Relaxed structures from a DFT study of a Ge vacancy near the interface of pseudomorphic Ge on Si(001)

They can include metastable forms and reference structures, such as a clean host or a free molecule. Learned potentials proposed many of the starting structures, and made any amorphous part.

A periodic cell (Ge239Si240, charge -2), relaxed in HSE06:
479
Lattice="12.174 12.174 0 -12.174 12.174 0 0 0 33.8162" pbc="T T T"
Ge -0.617 1.836 0.695
Ge 3.045 3.057 0.697
Ge -1.834 5.484 0.713
Ge 1.821 6.701 0.714
Ge -6.697 7.912 0.703
Ge 5.479 7.914 0.713
Ge -3.048 9.13 0.711
Ge 9.133 9.132 0.711
Ge 0.606 10.348 0.713
Ge -7.913 11.568 0.704
Ge 4.264 11.56 0.714
Ge -4.264 12.787 0.714
Ge 7.92 12.778 0.713
Ge -0.61 14.004 0.715
Ge 3.04 15.205 0.696
Ge -5.478 16.432 0.715
Ge 6.702 16.425 0.695
Ge -1.825 17.648 0.714
Ge 1.824 18.867 0.704
Ge 0.608 22.524 0.703
Ge -0.008 0.013 2.155
Ge -1.22 3.656 2.174
Ge 2.435 4.874 2.175
Ge -2.452 7.306 2.187
Ge 1.209 8.524 2.187
Ge -7.315 9.736 2.168
Ge 4.876 9.737 2.187
Ge -3.662 10.955 2.176
Ge 8.537 10.955 2.187
Ge -0.007 12.173 2.179
Ge -8.517 13.408 2.157
Ge 3.65 13.387 2.175
Ge -4.873 14.607 2.191
Ge 7.305 14.606 2.174
Ge -1.215 15.828 2.191
Ge 2.428 17.027 2.156
Ge 6.094 18.249 2.155
Ge -6.082 18.262 2.179
Ge -2.426 19.48 2.176
Ge 1.226 20.699 2.168
Ge -3.044 3.044 3.637
Ge 0.607 4.268 3.636
Ge 4.265 5.477 3.638
Ge -4.286 6.697 3.649
Ge -0.626 7.918 3.648
Ge -9.131 9.131 3.64
Ge 3.043 9.131 3.645
Ge -5.492 10.344 3.634
Ge 6.711 10.343 3.648
Ge -1.838 11.566 3.639
Ge 10.372 11.564 3.649
Ge -10.355 12.816 3.594
Ge 1.821 12.784 3.638
Ge -6.706 13.99 3.649
Ge 5.479 13.994 3.636
Ge 0.617 16.445 3.649
Ge 4.267 17.62 3.594
Ge -4.251 18.87 3.639
Ge -0.597 20.091 3.634
Ge -3.044 15.218 3.654
Ge -9.754 11.004 5.047
Ge 3.665 19.432 5.047
Ge 1.221 2.444 5.095
Ge -3.662 4.867 5.102
Ge -0.002 6.091 5.103
Ge 3.666 7.305 5.104
Ge -4.924 8.521 5.115
Ge 7.34 8.521 5.112
Ge -1.255 9.74 5.113
Ge 2.419 10.957 5.105
Ge -6.125 12.148 5.112
Ge 6.087 12.171 5.103
Ge -2.46 13.377 5.114
Ge 9.747 13.395 5.102
Ge 1.21 14.606 5.105
Ge -7.298 15.829 5.105
Ge 4.865 15.818 5.095
Ge -3.628 17.059 5.114
Ge 0.036 18.288 5.112
Ge -1.165 21.914 5.114
Ge -0.595 1.815 6.566
Ge -1.831 5.478 6.563
Ge 1.834 6.695 6.562
Ge -6.771 7.929 6.579
Ge 5.503 7.916 6.563
Ge -3.097 9.125 6.571
Ge 0.582 10.345 6.563
Ge -7.958 11.514 6.575
Ge 4.252 11.566 6.562
Ge -4.303 12.759 6.571
Ge 7.917 12.783 6.563
Ge -0.629 13.998 6.563
Ge -9.12 15.205 6.566
Ge 3.032 15.231 6.566
Ge -5.46 16.438 6.563
Ge 6.68 16.447 6.567
Ge -1.786 17.676 6.571
Ge 1.87 18.921 6.575
Ge -2.991 21.311 6.571
Ge 0.682 22.507 6.579
Ge -1.203 3.652 8.019
Ge 2.471 4.874 8.02
Ge -2.462 7.299 8.025
Ge 1.208 8.52 8.021
Ge 4.877 9.742 8.021
Ge -3.882 10.882 8.044
Ge 8.547 10.962 8.025
Ge -0.097 12.147 8.027
Ge -12.116 12.176 8.027
Ge -8.562 13.361 8.027
Ge 3.614 13.387 8.02
Ge -4.882 14.601 8.027
Ge 7.289 14.61 8.019
Ge -1.207 15.834 8.027
Ge 2.473 17.074 8.027
Ge -5.992 18.288 8.027
Ge 6.027 18.26 8.027
Ge -2.207 19.553 8.044
Ge -7.838 9.569 8.066
Ge 1.749 20.867 8.065
Ge -3.044 3.044 9.479
Ge 0.637 4.249 9.484
Ge 4.322 5.49 9.475
Ge -4.304 6.701 9.474
Ge -0.625 7.908 9.477
Ge 3.043 9.131 9.476
Ge -5.818 10.236 9.483
Ge 6.711 10.353 9.477
Ge -1.974 11.52 9.469
Ge 10.389 11.561 9.474
Ge 1.763 12.772 9.475
Ge -6.717 13.973 9.472
Ge 5.448 14.013 9.484
Ge -3.044 15.218 9.474
Ge 0.628 16.462 9.472
Ge -4.115 18.915 9.469
Ge -0.271 20.199 9.482
Ge -10.302 12.659 9.566
Ge 4.213 17.776 9.566
Ge -9.598 10.563 10.71
Ge 3.51 19.872 10.712
Ge 1.24 2.393 10.918
Ge -3.67 4.875 10.932
Ge 0.001 6.081 10.933
Ge 3.67 7.305 10.934
Ge 7.351 8.531 10.933
Ge -1.265 9.73 10.933
Ge 2.416 10.956 10.934
Ge 6.084 12.181 10.933
Ge -2.473 13.378 10.935
Ge 9.755 13.387 10.932
Ge 1.205 14.62 10.933
Ge -7.294 15.815 10.933
Ge 4.846 15.868 10.919
Ge -3.616 17.058 10.935
Ge -4.979 8.494 10.956
Ge -6.185 12.135 10.957
Ge 0.096 18.3 10.956
Ge -1.109 21.942 10.956
Ge -0.59 1.823 12.399
Ge -1.835 5.478 12.392
Ge 1.832 6.695 12.392
Ge -6.841 7.859 12.367
Ge 5.507 7.915 12.386
Ge -3.108 9.125 12.377
Ge 0.579 10.347 12.386
Ge -8.054 11.529 12.37
Ge 4.253 11.567 12.392
Ge -4.311 12.755 12.376
Ge 7.92 12.784 12.392
Ge -0.627 13.996 12.384
Ge -9.129 15.208 12.398
Ge 3.04 15.227 12.398
Ge -5.462 16.44 12.384
Ge 6.676 16.438 12.399
Ge -1.778 17.681 12.376
Ge 1.965 18.907 12.37
Ge -2.98 21.31 12.376
Ge 0.753 22.576 12.366
Ge -2.463 7.308 13.844
Ge 1.208 8.523 13.847
Ge -7.313 9.737 13.829
Ge 4.877 9.739 13.847
Ge 8.548 10.954 13.844
Ge -4.879 14.598 13.842
Ge -1.21 15.837 13.842
Ge 1.224 20.699 13.829
Ge -1.219 3.65 13.851
Ge 2.437 4.865 13.852
Ge -3.675 10.951 13.856
Ge -12.147 12.164 13.852
Ge -0.01 12.177 13.853
Ge -8.529 13.372 13.855
Ge 3.648 13.396 13.852
Ge 7.304 14.611 13.851
Ge 2.441 17.064 13.855
Ge -6.079 18.259 13.853
Ge 6.058 18.272 13.853
Ge -2.413 19.484 13.856
Ge -3.044 3.044 15.316
Ge 0.607 4.263 15.315
Ge 4.263 5.478 15.313
Ge -4.281 6.691 15.312
Ge -0.626 7.915 15.302
Ge -9.131 9.131 15.306
Ge 3.043 9.131 15.305
Ge -5.504 10.34 15.312
Ge 6.711 10.347 15.302
Ge -1.839 11.564 15.308
Ge 10.367 11.571 15.312
Ge -10.35 12.798 15.333
Ge 1.822 12.784 15.313
Ge -6.706 13.999 15.31
Ge 5.479 13.999 15.315
Ge -3.044 15.218 15.295
Ge 0.617 16.437 15.31
Ge 4.261 17.637 15.333
Ge -4.249 18.872 15.308
Ge -0.584 20.095 15.312
Ge 1.214 2.444 16.793
Ge -3.657 4.871 16.78
Ge -0.008 6.092 16.774
Ge 3.651 7.305 16.776
Ge -4.875 8.522 16.779
Ge 7.309 8.522 16.775
Ge -1.223 9.74 16.775
Ge -9.738 10.954 16.779
Ge 2.435 10.956 16.776
Ge -6.089 12.175 16.778
Ge 6.094 12.17 16.774
Ge -2.438 13.396 16.773
Ge 9.742 13.39 16.78
Ge 1.215 14.611 16.781
Ge -7.303 15.825 16.781
Ge 4.871 15.818 16.793
Ge -3.651 17.04 16.773
Ge 0.001 18.261 16.778
Ge 3.649 19.482 16.779
Ge -1.213 21.914 16.779
Si -0.612 1.831 18.193
Si 3.044 3.05 18.191
Si -1.83 5.479 18.187
Si 1.822 6.698 18.181
Si -6.7 7.911 18.187
Si 5.479 7.915 18.181
Si -3.048 9.13 18.184
Si 9.134 9.132 18.184
Si 0.606 10.347 18.181
Si -7.916 11.568 18.186
Si 4.264 11.563 18.181
Si -4.264 12.785 18.181
Si 7.915 12.783 18.187
Si -0.612 13.998 18.184
Si 3.042 15.211 18.191
Si -5.477 16.437 18.184
Si 6.697 16.431 18.193
Si -1.825 17.65 18.181
Si 1.827 18.868 18.186
Si 0.611 22.525 18.187
Si 0 0.001 19.541
Si -1.22 3.655 19.544
Si 2.433 4.875 19.541
Si -6.088 6.087 19.541
Si 6.088 6.089 19.537
Si -2.437 7.306 19.539
Si 1.215 8.523 19.537
Si -7.305 9.74 19.538
Si 4.87 9.739 19.537
Si -3.653 10.959 19.536
Si 8.522 10.956 19.539
Si -0.003 12.172 19.537
Si -8.522 13.393 19.54
Si 3.652 13.386 19.541
Si -4.869 14.61 19.538
Si 7.305 14.606 19.544
Si -1.219 15.825 19.538
Si 2.433 17.042 19.54
Si -2.435 19.477 19.536
Si 1.216 20.695 19.538
Si -3.044 3.044 20.903
Si 0.608 4.263 20.9
Si 4.261 5.482 20.897
Si -4.262 6.696 20.899
Si -0.61 7.913 20.898
Si -9.131 9.131 20.897
Si 3.043 9.131 20.896
Si -5.479 10.349 20.897
Si 6.695 10.348 20.898
Si -1.828 11.564 20.897
Si 10.348 11.566 20.899
Si -10.348 12.785 20.899
Si 1.824 12.78 20.897
Si -6.696 14.002 20.898
Si 5.477 13.999 20.9
Si -3.044 15.218 20.898
Si 0.607 16.433 20.898
Si 4.26 17.651 20.899
Si -4.261 18.871 20.898
Si -0.61 20.087 20.897
Si 1.218 2.436 22.258
Si -3.654 4.87 22.259
Si -0.001 6.089 22.258
Si 3.652 7.307 22.256
Si -4.87 8.523 22.256
Si 7.304 8.523 22.256
Si -1.219 9.739 22.256
Si -9.739 10.957 22.256
Si 2.433 10.955 22.256
Si -6.087 12.175 22.255
Si 6.086 12.173 22.258
Si -2.436 13.391 22.256
Si 9.739 13.391 22.259
Si 1.216 14.607 22.255
Si -7.305 15.828 22.255
Si 4.868 15.826 22.258
Si -3.653 17.044 22.256
Si -0.002 18.261 22.255
Si 3.651 19.479 22.256
Si -1.218 21.913 22.256
Si -0.608 1.826 23.616
Si 3.044 3.045 23.615
Si -1.827 5.479 23.615
Si 1.826 6.697 23.614
Si -6.697 7.914 23.614
Si 5.478 7.915 23.614
Si -3.045 9.13 23.614
Si 9.13 9.132 23.615
Si 0.607 10.347 23.614
Si -7.913 11.566 23.614
Si 4.259 11.565 23.614
Si -4.262 12.783 23.614
Si 7.912 12.783 23.615
Si -0.61 13.999 23.614
Si 3.041 15.217 23.615
Si -5.479 16.436 23.614
Si 6.694 16.435 23.616
Si -1.827 17.653 23.614
Si 1.824 18.87 23.614
Si 0.608 22.522 23.614
Si 0 0 24.973
Si -1.218 3.653 24.973
Si 2.435 4.871 24.973
Si -6.089 6.088 24.973
Si 6.086 6.088 24.972
Si -2.436 7.305 24.973
Si 1.217 8.522 24.973
Si -7.305 9.74 24.972
Si 4.869 9.74 24.973
Si -3.653 10.957 24.972
Si 8.522 10.957 24.973
Si -0.001 12.173 24.972
Si -8.521 13.392 24.972
Si 3.65 13.391 24.973
Si -4.87 14.61 24.972
Si 7.303 14.609 24.973
Si -1.218 15.826 24.972
Si 2.432 17.044 24.972
Si -2.436 19.479 24.972
Si 1.216 20.696 24.972
Si -3.044 3.044 26.33
Si 0.609 4.262 26.33
Si 4.261 5.48 26.331
Si -4.262 6.696 26.331
Si -0.61 7.913 26.33
Si -9.131 9.131 26.33
Si 3.043 9.131 26.331
Si -5.479 10.348 26.331
Si 6.695 10.349 26.33
Si -1.827 11.565 26.331
Si 10.348 11.565 26.331
Si -10.347 12.783 26.33
Si 1.825 12.782 26.331
Si -6.696 14.001 26.331
Si 5.477 14 26.33
Si -3.044 15.218 26.331
Si 0.607 16.435 26.331
Si 4.258 17.653 26.33
Si -4.262 18.871 26.331
Si -0.61 20.087 26.331
Si 1.218 2.436 27.688
Si -3.653 4.87 27.688
Si 0 6.088 27.688
Si 3.652 7.306 27.689
Si -4.87 8.523 27.689
Si 7.304 8.523 27.688
Si -1.218 9.738 27.688
Si -9.739 10.957 27.689
Si 2.433 10.956 27.689
Si -6.087 12.175 27.689
Si 6.085 12.174 27.688
Si -2.435 13.391 27.689
Si 9.739 13.392 27.688
Si 1.216 14.608 27.689
Si -7.304 15.828 27.689
Si 4.867 15.826 27.687
Si -3.653 17.044 27.689
Si -0.002 18.261 27.689
Si 3.651 19.479 27.689
Si -1.218 21.913 27.689
Si -0.608 1.827 29.044
Si 3.043 3.046 29.047
Si -1.827 5.479 29.045
Si 1.826 6.697 29.047
Si -6.697 7.914 29.047
Si 5.479 7.915 29.047
Si -3.044 9.132 29.047
Si 9.129 9.13 29.047
Si 0.607 10.346 29.047
Si -7.913 11.566 29.047
Si 4.26 11.564 29.047
Si -4.261 12.784 29.047
Si 7.912 12.782 29.045
Si -0.61 13.999 29.048
Si 3.042 15.215 29.047
Si -5.479 16.437 29.048
Si 6.693 16.435 29.044
Si -1.828 17.652 29.047
Si 1.825 18.869 29.047
Si 0.608 22.522 29.047
Si -0.001 0.001 30.403
Si -1.216 3.653 30.401
Si 2.434 4.873 30.406
Si -6.088 6.086 30.403
Si 6.088 6.091 30.406
Si -2.435 7.305 30.404
Si 1.216 8.522 30.407
Si -7.305 9.74 30.406
Si 4.869 9.74 30.407
Si -3.652 10.958 30.406
Si 8.521 10.957 30.404
Si -0.002 12.171 30.406
Si -8.521 13.394 30.404
Si 3.651 13.389 30.406
Si -4.869 14.61 30.405
Si 7.302 14.609 30.401
Si -1.219 15.825 30.405
Si 2.433 17.042 30.404
Si -2.437 19.478 30.406
Si 1.216 20.695 30.406
Si -3.044 3.044 31.755
Si 0.606 4.266 31.764
Si 4.261 5.485 31.764
Si -4.262 6.696 31.762
Si -0.611 7.914 31.766
Si -9.131 9.131 31.764
Si 3.043 9.131 31.767
Si 6.696 10.347 31.766
Si -5.478 10.35 31.764
Si -1.827 11.566 31.769
Si 10.347 11.566 31.762
Si -10.349 12.786 31.761
Si 1.824 12.777 31.764
Si -6.695 14.003 31.764
Si 5.48 13.995 31.764
Si -3.044 15.218 31.767
Si 0.607 16.432 31.764
Si 4.26 17.65 31.761
Si -4.261 18.869 31.769
Si -0.611 20.085 31.764
Si 1.217 2.44 33.113
Si -3.649 4.867 33.11
Si -0.005 6.09 33.123
Si 3.65 7.307 33.123
Si -4.871 8.522 33.116
Si 7.305 8.523 33.122
Si -1.22 9.739 33.122
Si -9.74 10.96 33.114
Si 2.435 10.954 33.123
Si -6.087 12.178 33.118
Si 6.09 12.171 33.123
Si -2.436 13.394 33.124
Si 9.734 13.394 33.11
Si 1.212 14.602 33.114
Si -7.301 15.834 33.114
Si 4.869 15.822 33.113
Si -3.652 17.042 33.124
Si -0.002 18.258 33.118
Si 3.651 19.475 33.114
Si -1.218 21.914 33.116
